First-principles data

When the reaction CHCN* → CH* + CN* on Co(0001) is calculated with harmonic transition-state theory on optB88-vdW//rev-vdW-DF2 (remark: the same calculation in rev-vdW-DF2 missed its lab check on barriers), the log10 k_fwd (s⁻¹) at 200 °C is 6.4, the log10 k_fwd (s⁻¹) at 300 °C is 7.5, the log10 k_fwd (s⁻¹) at 400 °C is 8.2 and the log₁₀(k_−1/s⁻¹), reverse step, per site with θ = 1 for each reacting adsorbate, T = 300 °C is 4.0. When an isolated neutral O–Cd atom pair (pair energy minus the sum of the isolated-atom energies, lowest state found) is calculated with scalar-relativistic ωB97M-V (remark: not checked against measurements), the interatomic potential energy U(r) at r = 0.2 Å is 7261.0 eV, the interatomic potential energy U(r) at r = 0.25 Å is 4495.9 eV, the interatomic potential energy U(r) at r = 0.3 Å is 2935.2 eV, the interatomic potential energy U(r) at r = 0.35 Å is 2017.4 eV, the interatomic potential energy U(r) at r = 0.4 Å is 1446.6 eV and the interatomic potential energy U(r) at r = 0.45 Å is 1060.2 eV. When N on O's site in rutile GeO2 in P42/mnm (in its lowest form at each charge) is calculated with r2SCAN (remark: not checked against measurements), the relaxation volume for q = -1, E_F at the VBM is 3.0 Å3, the ΔV_rel (q = -1, E_F = E_C) is -5.2 Å3, the dE_f/dε_∥ ((001) biaxial strain, tension positive, charge state -1, E_F = E_VBM) is -58 meV/% and the rate of change of formation energy with axial tensile strain, stress applied along [100] only, charge -1, electron chemical potential at the valence band maximum is -15 meV/%. When the reaction Rh(EtCp)(CO)2* + O* → Rh(EtCp)(CO)* + CO2* on Rh(111) is calculated with r²SCAN+rVV10//rev-vdW-DF2 (remark: the same calculation in rev-vdW-DF2 missed its lab check; the slab's lower magnetic state isn't used), the activation barrier from reactants adsorbed at infinite separation is 1.40 eV. We ran PBEsol + transition-state theory with r²SCAN vibrations on Cu divacancy in Cu in Fm-3m (remark: the same calculation in r2SCAN missed its lab check on diffusion in compounds, but not in pure metals) and found that its log10 of the defect diffusion coefficient in cm²/s at 300 °C is -7.1. When the reaction 3 Mo(CO)6(g) + SiH3CH3(g) → Mo3Si(s) + 18 CO(g) + H2(g) + CH4(g) is calculated with r²SCAN+rVV10//rev-vdW-DF2 (remark: this method missed its lab check, putting depositions too far uphill), the ΔE_el for the reaction is 13.98 eV, the reaction free energy at 200 °C with each gas at 1 bar is 2.30 eV, the reaction free energy at 300 °C with each gas at 1 bar is 0.07 eV and the reaction free energy at 400 °C with each gas at 1 bar is -2.12 eV. When the gas-phase dissociation SbH2(SiMe3) → SbH(SiMe3) + H is calculated with ωB97M-V//ωB97X-D3(BJ) (remark: not checked against measurements), the dissociation energy at 0 K is 2.77 eV. When the reaction F* + aniline → NHPh* + HF on amorphous Al2O3 with 7.2 F per nm² (1.11 nm² cell, gas at 10 Pa) is calculated with transition-state theory on optB88-vdW//r²SCAN+rVV10 (remark: r2SCAN+rVV10 missed its lab check on sticking probabilities; includes a rearrangement of the surface; one patch of a glass that a learned potential made; the slab has a lower form), the Arrhenius activation energy of the reaction from the adsorbed state at 250 °C is 2.20 eV and the log k (base 10, k in s⁻¹) for the surface reaction from the adsorbed state at 250 °C is -8.2. When Al substituting for W in free-standing monolayer 2H-WSe2 is calculated with HSE06 (remark: such sites, shapes and spins missed their lab check), the Al–Se bond length to the nearest neighbor (q = +1) is 2.51 Å, the Bader (QTAIM) charge of the Al atom, q = +1 is 2.23 e, the Al–Se bond length to the nearest neighbor (q = 0) is 2.54 Å, the Bader (QTAIM) charge of the Al atom, q = 0 is 2.25 e, the Al–Se bond length to the nearest neighbor (q = -1) is 2.50 Å and the Bader (QTAIM) charge of the Al atom, q = -1 is 2.26 e. When the nearest metal to an H on metal at an O vacancy holding one H (charge -1; with two electrons trapped on metals) in amorphous InGaZnO4 (cooled at 270 K/ps) is calculated with HSE06 on r²SCAN geometries (remark: such values missed their lab check; a learned potential made the glass; most sites may ionize in a larger cell; some sites aren't minima in HSE06; some sites include a lasting rearrangement of the glass; most sites are probably less stable than at charge +1), the ⁷¹Ga QCC magnitude (C_Q), avg. of 13 sites where the metal is Ga is 22.5 MHz, the min abs(C_Q) of ⁷¹Ga for 13 sites with Ga as that atom is 7.9 MHz, the upper end of the range of unsigned ⁷¹Ga quadrupole couplings C_Q at 13 such gallium sites is 39.9 MHz, the SD (1σ) of absolute ⁷¹Ga C_Q values (13 Ga sites) is 8.0 MHz, the size of the quadrupole coupling C_Q of ⁷¹Ga (mean over the 9 sites where it's bonded to 3 O and 1 H) is 24.4 MHz and the size of the quadrupole coupling C_Q of ⁷¹Ga (mean over the 3 sites where it's bonded to 4 O and 1 H) is 18.6 MHz. We ran ωB97X-D3(BJ) on gaseous SOF⁺ (singlet, cation of: fluorooxosulfur) and found that its ZPE is 0.182 eV. When the gas-phase reaction MoO(OtBu)4 → MoO(OH)(OtBu)3 + Me2C=CH2 is calculated with r²SCAN-D4//PBE0-D3(BJ) (remark: not checked against measurements), the enthalpy of reaction at 298 K is 56.3 kJ/mol. When the reaction Ru(CH2CHCH2)2(cod)* → Ru(cyclo[CCH2CH2CHCHCH2CH2CH])(CH2CHCH2)2* + H* on Ru(0001) (cod: 1,5-cyclooctadiene) is calculated with RPBE//rev-vdW-DF2 (remark: it probably has a faster way to split), the apparent activation barrier, referenced to the gas-phase reactant is 1.68 eV. When scission of surface-bound Al(C2H5)F into surface-bound AlF and C2H5 on the Al/Ni termination of NiAl(110) is calculated with RPBE//rev-vdW-DF2 (remark: the saddle has no imaginary mode on a rigid slab), the forward activation barrier from the adsorbed reactant is 1.04 eV. We ran optB88-vdW//r²SCAN+rVV10 on the reaction MoOCl4 → MoOCl3* + Cl* at a full inhibitor layer of ethanol (bound by EtOH → C2H5O* + ½ H2; 5.9 per nm²), less one molecule per cell, on clean Mo(110) surface (surface cell area 1.54 nm²) (remark: not checked against measurements; other bonds change too; the inhibitors move aside, over an unknown barrier; the reference layer relaxed to a lower form) and found that its energy of the adsorbed products relative to the separated reactants is -4.27 eV. We ran a collision-limit estimate on ωB97M(2)//PBE0-D3(BJ) on the gas-phase reaction Zr(NEt2)(OMe)3 → Zr(OMe)3 + NEt2 (remark: not checked against measurements) and found that its log10(k∞,max/s⁻¹) at 200 °C is -19.0, its log10(k∞,max/s⁻¹) at 300 °C is -12.1 and its log10(k∞,max/s⁻¹) at 400 °C is -7.3. We ran r2SCAN on a substitutional Hf impurity at the Mg site (Hf_Mg) in periclase (MgO) (most favourable atomic arrangement for each defect charge) (remark: the supercell may bias an open shell's anisotropy; not checked against measurements) and found that its min eig(P_ij), elastic dipole tensor, q = +1, E_F − E_VBM = 0 (positive for expansion) is 7.0 eV, its elastic dipole P_mid (intermediate eigenvalue, positive for outward expansion of the crystal), charge +1, E_F = VBM is 10.0 eV and its largest principal value of the elastic dipole tensor in charge state +1 with the Fermi level at the VBM (positive for lattice expansion) is 10.0 eV. When substitutional defect Cl_Se in an unsupported 1T-PtSe2 sheet one monolayer thick is calculated with rev-vdW-DF2 (remark: a lower bound, as the guest's own compounds aren't counted; not checked against measurements), the neutral defect formation energy (Pt-rich, Cl from Cl2 gas) is -0.11 eV and the neutral defect formation energy (Se-rich, Cl from Cl2 gas) is 0.32 eV. We ran a collision-limit estimate on ωB97M(2)//PBE0-D3(BJ) on the gas-phase reaction ZnCl(iPr-amd) → ZnCl + iPr-amd (iPr-amd: N,N'-diisopropylacetamidinato) (remark: not checked against measurements) and found that its log10(k∞,max/s⁻¹) at 200 °C is -22.9, its log10(k∞,max/s⁻¹) at 300 °C is -15.6 and its log10(k∞,max/s⁻¹) at 400 °C is -10.4. When [Cu(C3H10N2)(H2O)]⁺(aq) (distorted trigonal planar, singlet, ligand bound by 2 amine N; ligand, in any protonation state: 1,3-diaminopropane) is calculated with ωB97M-V/SMD//B3LYP-D4 with no outer waters, the Cu partial atomic charge (IAO) is 0.72 e, the intrinsic atomic orbital charge on the 1,3-diaminopropane ligand is 0.2 e, the total IAO partial charge of the H₂O ligand is 0.08 e and the most positive IAO partial charge among the hydrogen atoms is 0.435 e. When the gas-phase bond fission of IrClBr yielding IrBr + Cl is calculated with CCSD(T)//ωB97X-D3(BJ) (remark: not checked against measurements), the dissociation energy at 0 K is 3.92 eV. We ran ωB97X-D3(BJ) on gaseous HfMeCl2⁺ (singlet, cation of: dichloro(methyl)hafnium) and found that its charge on the Hf atom from Hirshfeld population analysis (HPA) is 1.10 e, its Hirshfeld charge of the methyl ligand is -0.02 e and its Hirshfeld charge per Cl atom is -0.04 e. When methoxo(methyl)bis(methylcyclopentadienyl)hafnium adsorbed on a full inhibitor layer of acetic acid (bound by AcOH → C2H3O2* + ½ H2; 7.4 per nm²), less one molecule per cell, on bare W(110) (1.48 nm² cell) is calculated with optB88-vdW//r²SCAN+rVV10 (remark: not checked against measurements), the ΔE_ads for the molecularly adsorbed state (negative = stable) is -0.73 eV. We ran rev-vdW-DF2 on an adsorbed layer of oxygen atoms on the Si termination of C49-TiSi2(021) (lattice constants a < c < b) (supercell area of 1.36 nm²) (remark: the surface itself rearranges; may be far too high, as forms that rebuild the surface were set aside) and found that its work function Φ at 14.7 nm⁻² is 5.74 eV, its mean net charge per adsorbate from Bader analysis, coverage 14.7 per nm² is -1.52 e, its work function Φ at 16.9 nm⁻² is 5.50 eV and its mean net charge per adsorbate from Bader analysis, coverage 16.9 per nm² is -1.51 e.